First-principles data

compound, space group, theory, result
rhombohedral PdNiLa2O6, R-3, r2SCAN+U, ⟨V_Bader⟩(La) 17.5 Å3; ⟨V_Bader⟩(Ni) 8.1 Å3; ⟨V_Bader⟩(Pd) 10.5 Å3; ⟨V_Bader⟩(O) 11.4 Å3
Y3CuGa3Si2, P-62m, r²SCAN, ⟨V_Bader⟩(Y) 15.6 Å3; ⟨V_Bader⟩(Cu) 16.6 Å3; ⟨V_Bader⟩(Ga) 19.4 Å3; ⟨V_Bader⟩(Si) 24.9 Å3
triclinic VCsPS5, P-1, r2SCAN+rVV10, ⟨V_Bader⟩(Cs) 35.5 Å3; ⟨V_Bader⟩(V) 9.2 Å3; ⟨V_Bader⟩(P) 9.8 Å3; ⟨V_Bader⟩(S) 30.2 Å3
CaNi2O4, Cmcm, r2SCAN+U, ⟨V_Bader⟩(Ca) 10.3 Å3; ⟨V_Bader⟩(Ni) 7.8 Å3; ⟨V_Bader⟩(O) 10.9 Å3
monoclinic MoThTe2O9, C2/c, r²SCAN, ⟨V_Bader⟩(Th) 17.2 Å3; ⟨V_Bader⟩(Mo) 10.7 Å3; ⟨V_Bader⟩(Te) 17.6 Å3; ⟨V_Bader⟩(O) 14.7 Å3
trigonal TlCs3Te2O8, P-3m1, r²SCAN, ⟨V_Bader⟩(Cs) 36.2 Å3; ⟨V_Bader⟩(Tl) 27.6 Å3; ⟨V_Bader⟩(Te) 13.3 Å3; ⟨V_Bader⟩(O) 19.6 Å3
LiMoP2O7, P21, r2SCAN+U, ⟨V_Bader⟩(Li) 3.5 Å3; ⟨V_Bader⟩(Mo) 12.8 Å3; ⟨V_Bader⟩(P) 2.8 Å3; ⟨V_Bader⟩(O) 16.3 Å3
AmPO4, P21/c, r²SCAN, ⟨V_Bader⟩(Am) 16.8 Å3; ⟨V_Bader⟩(P) 2.7 Å3; ⟨V_Bader⟩(O) 13.4 Å3
tetragonal SnInPt2Ba, P4/nmm, r²SCAN, ⟨V_Bader⟩(Ba) 25.7 Å3; ⟨V_Bader⟩(Pt) 27.4 Å3; ⟨V_Bader⟩(In) 19.7 Å3; ⟨V_Bader⟩(Sn) 21.9 Å3
hexagonal AlZr4C2P, P-6m2, r²SCAN, ⟨V_Bader⟩(Zr) 13.6 Å3; ⟨V_Bader⟩(Al) 26.6 Å3; ⟨V_Bader⟩(C) 15.2 Å3; ⟨V_Bader⟩(P) 21.7 Å3
rhombohedral ordered LaIn0.25Ga0.75, R-3m, r²SCAN, ⟨V_Bader⟩(La) 25.2 Å3; ⟨V_Bader⟩(In) 32.9 Å3; ⟨V_Bader⟩(Ga) 29.7 Å3
Mn3SiN, Cmcm, r²SCAN, ⟨V_Bader⟩(Mn) 10.5 Å3; ⟨V_Bader⟩(Si) 16.0 Å3; ⟨V_Bader⟩(N) 9.4 Å3
Sr2Rh4SnGe3, P-4m2, r²SCAN, ⟨V_Bader⟩(Sr) 17.6 Å3; ⟨V_Bader⟩(Rh) 21.5 Å3; ⟨V_Bader⟩(Sn) 19.9 Å3; ⟨V_Bader⟩(Ge) 18.0 Å3
hexagonal BiAgTeSe, P6_3mc, r2SCAN+rVV10, ⟨V_Bader⟩(Ag) 24.8 Å3; ⟨V_Bader⟩(Bi) 25.5 Å3; ⟨V_Bader⟩(Te) 34.7 Å3; ⟨V_Bader⟩(Se) 34.5 Å3
triclinic Al2Mg5Ca6Si11O36, P1, r²SCAN, ⟨V_Bader⟩(Ca) 11.5 Å3; ⟨V_Bader⟩(Mg) 4.5 Å3; ⟨V_Bader⟩(Al) 3.4 Å3; ⟨V_Bader⟩(Si) 2.8 Å3; ⟨V_Bader⟩(O) 14.6 Å3
monoclinic LiH3As2O7, C2/m, r²SCAN, ⟨V_Bader⟩(Li) 3.2 Å3; ⟨V_Bader⟩(H) 1.7 Å3; ⟨V_Bader⟩(As) 6.7 Å3; ⟨V_Bader⟩(O) 15.9 Å3